Computed values

PmHICl [R3m, #160] / r²SCAN+rVV10 / mh* (ab plane) 1.0 m_0 / hole eff. mass (c direction) 4.4 m_0
InAsSe3S [P1] / r²SCAN+rVV10 / hole mass mh at 10 degrees from [011] 0.44 m_0 / hole mass mh at 19 degrees from [110] 1.1 m_0 / hole mass mh at 7 degrees from [1−11] 2.3 m_0
MgCu6La4S10 [P-1, #2] / r²SCAN / hole mass mh at 7 degrees from [111] 0.98 m_0 / hole mass mh at 17 degrees from [1−10] 1.9 m_0 / hole mass mh at 25 degrees from [10−1] 2.0 m_0
K3NdSm2Se6 [C2/m] / r²SCAN+rVV10 / effective hole mass parallel to b 0.53 m_0 / hole effective mass along [100] 0.53 m_0 / effective hole mass along the ab-plane normal 2.7 m_0
C7H10F6O3 [P21, #4] / r²SCAN+rVV10 / hole effective mass along [100] 2.7 m_0 / effective hole mass parallel to b 16 m_0
MnSmCsBr6 [P312, #149] / r²SCAN+U+rVV10 / mh* (ab plane) 6.8 m_0 / hole eff. mass (c direction) 10 m_0
C22H26N4O4 [P-1] / r²SCAN+rVV10 / hole mass mh at 20 degrees from [110] 3.3 m_0 / hole mass mh at 14 degrees from [1−10] 8.3 m_0 / effective hole mass along the ab-plane normal 34 m_0
PbAtF [P4/nmm, #129] / r²SCAN+rVV10 / mh* (ab plane) 0.85 m_0 / hole eff. mass (c direction) 0.72 m_0
La4PN2Te2 [C2/m] / r²SCAN+rVV10 / effective hole mass parallel to b 2.0 m_0 / hole effective mass at 9° from the c axis 2.2 m_0 / effective mass of holes at 9° to the bc-plane normal 3.2 m_0
CoLaTeO6 [P312, #149] / r²SCAN+U / mh* (ab plane) 5.2 m_0 / hole eff. mass (c direction) 3.7 m_0
CsV2AsO8 [P-3] / r²SCAN / mh* (ab plane) 14 m_0 / hole eff. mass (c direction) 10 m_0
AlGa2LaS6 [C2/c, #15] / r²SCAN / effective mass of holes at 9° to the bc-plane normal 0.63 m_0 / effective hole mass parallel to b 1.5 m_0 / hole effective mass at 9° from the c axis 2.9 m_0
Co2MnFe3(PO4)6 [R3] / r²SCAN+U / mh* (ab plane) 5.0 m_0 / hole eff. mass (c direction) 25 m_0
Y2H2Br3Cl [P3m1, #156] / r²SCAN+rVV10 / mh* (ab plane) 2.0 m_0 / hole eff. mass (c direction) 1.4 m_0
Cs3Sb2I9 [P-3m1] / r²SCAN+rVV10 / mh* (ab plane) 1.5 m_0 / hole eff. mass (c direction) 0.45 m_0
C16H19ClFN [P-1, #2] / r²SCAN+rVV10 / hole effective mass along [100] 1.6 m_0 / hole mass mh at 10 degrees from [01−1] 40 m_0 / hole mass mh at 22 degrees from [011] 50 m_0